formula	symmetry	system	method	Curie temperature from energy mapping [K]
SrNiO2	Fd-3m	transition: Curie	r²SCAN+U fit to orders, Monte Carlo	31
CrSeBr	Pmmn	transition: Curie	r²SCAN+rVV10 fit to orders, Monte Carlo	195